{"formula": "Zr2TiCu2In3", "sg": "Amm2", "xc": "DFT (r2SCAN)", "density [g/cm³]": 7.731, "mean distance to the nearest neighbour [Å]": 2.739, "lattice constant a [Å]": 3.240, "lattice constant b [Å]": 12.79, "lattice constant c [Å]": 7.278, "mean distance from the Cu site to its 11 nearest neighbours [Å]": 2.864}
{"formula": "monoclinic Sc2Ge2Te7", "sg": "C2/m", "xc": "DFT (r2SCAN)", "density [g/cm³]": 4.866, "mean distance to the nearest neighbour [Å]": 2.669, "lattice constant a [Å]": 9.707, "lattice constant b [Å]": 12.00, "lattice constant c [Å]": 6.758, "β of the conventional cell [°]": 102.0}
{"formula": "WOCl4", "sg": "P-1", "xc": "r2SCAN+D3(BJ)", "density [g/cm³]": 3.926, "mean distance to the nearest neighbour [Å]": 2.090, "lattice constant a [Å]": 6.149, "lattice constant b [Å]": 6.970, "lattice constant c [Å]": 7.308, "mean distance from the O site to its first shell of neighbours [Å]": 1.672, "lab value": "WOCl4 (tetragonal, I4): density = 3.95 g/cm³"}
{"formula": "YNiGe", "sg": "P63/mmc", "xc": "DFT (PBEsol)", "density [g/cm³]": 6.897, "mean distance to the nearest neighbour [Å]": 2.592, "lattice constant a [Å]": 4.151, "lattice constant c [Å]": 7.108, "mean distance from the Ge site to its 3 nearest neighbours [Å]": 2.396}
{"formula": "Ti2IrGe5", "sg": "C222", "xc": "DFT (r2SCAN)", "density [g/cm³]": 8.695, "mean distance to the nearest neighbour [Å]": 2.585, "lattice constant a [Å]": 5.067, "lattice constant b [Å]": 8.496, "lattice constant c [Å]": 5.776, "mean distance from the Ge site to its 12 nearest neighbours [Å]": 2.827}
{"formula": "tetragonal TaGe", "sg": "I41md", "xc": "DFT (r2SCAN)", "density [g/cm³]": 11.83, "mean distance to the nearest neighbour [Å]": 2.611, "lattice constant a [Å]": 3.454, "lattice constant c [Å]": 11.94, "mean distance from the Ge site to its 6 nearest neighbours [Å]": 2.636}
{"formula": "HfZrB4", "sg": "Pmmm", "case": "1 + 1 superlattice", "xc": "DFT (r2SCAN)", "density [g/cm³]": 8.589, "mean distance to the nearest neighbour [Å]": 2.051, "lattice constant a [Å]": 3.151, "lattice constant b [Å]": 3.516, "lattice constant c [Å]": 5.461, "mean distance from Zr to its 12 nearest neighbours [Å]": 2.534}
{"formula": "SrInO6I", "sg": "P312", "xc": "DFT (r2SCAN)", "density [g/cm³]": 5.297, "mean distance to the nearest neighbour [Å]": 1.992, "lattice constant a [Å]": 5.403, "lattice constant c [Å]": 5.275, "mean distance from the Sr site to its 6 nearest neighbours [Å]": 2.544}
{"formula": "rhombohedral GaIn2Y2N5", "sg": "R-3m", "xc": "DFT (r2SCAN)", "density [g/cm³]": 7.127, "mean distance to the nearest neighbour [Å]": 2.323, "lattice constant a [Å]": 3.342, "lattice constant c [Å]": 39.54, "mean distance from the Y site to its 6 nearest neighbours [Å]": 2.373}
{"formula": "rock salt BaTe", "case": "+1.5% biaxial strain parallel to (110)", "xc": "DFT (PBEsol)", "density [g/cm³]": 5.148, "mean distance to the nearest neighbour [Å]": 3.481, "shortest distance from Ba to its first shell of neighbours [Å]": 3.481, "longest distance from Ba to its first shell of neighbours [Å]": 3.527, "strain normal to the (110) plane [%]": -1.120, "lab value": "unstrained BaTe (Fm-3m): density = 5.13 g/cm³ (298 K)"}
{"formula": "monoclinic Sn3GeS2Se6", "sg": "Pm", "xc": "r2SCAN+D3(BJ)", "density [g/cm³]": 5.431, "mean distance to the nearest neighbour [Å]": 2.591, "lattice constant a [Å]": 6.455, "lattice constant b [Å]": 3.729, "lattice constant c [Å]": 12.28, "β of the conventional cell [°]": 90.04}
{"formula": "rhombohedral NbCs3Se3Te", "sg": "R3m", "xc": "DFT (r2SCAN)", "density [g/cm³]": 4.182, "mean distance to the nearest neighbour [Å]": 2.892, "lattice constant a [Å]": 11.63, "lattice constant c [Å]": 8.704, "mean distance from Cs to its 13 nearest neighbours [Å]": 4.157}
{"formula": "Ti2Hg", "sg": "I4/mmm", "xc": "DFT (r2SCAN)", "density [g/cm³]": 9.089, "mean distance to the nearest neighbour [Å]": 2.851, "lattice constant a [Å]": 2.890, "lattice constant c [Å]": 12.96, "mean distance from the Hg site to its 12 nearest neighbours [Å]": 2.995}
{"formula": "triclinic HgCu2Cl3I", "sg": "P1", "xc": "hybrid DFT (HSE06)", "density [g/cm³]": 4.813, "mean distance to the nearest neighbour [Å]": 2.418, "lattice constant a [Å]": 5.823, "lattice constant b [Å]": 5.824, "lattice constant c [Å]": 6.772, "mean distance from Cl to its 3 nearest neighbours [Å]": 2.436}
{"formula": "tetragonal Al2RhTi", "sg": "P4mm", "xc": "DFT (r2SCAN)", "density [g/cm³]": 5.761, "mean distance to the nearest neighbour [Å]": 2.643, "lattice constant a [Å]": 3.123, "lattice constant c [Å]": 6.051, "mean distance from the Rh site to its 12 nearest neighbours [Å]": 2.785}
{"formula": "Ru3InSi2", "sg": "P4/mmm", "xc": "DFT (r2SCAN)", "density [g/cm³]": 9.562, "mean distance to the nearest neighbour [Å]": 2.542, "lattice constant a [Å]": 2.942, "lattice constant c [Å]": 9.515, "mean distance from the In site to its 14 nearest neighbours [Å]": 2.932}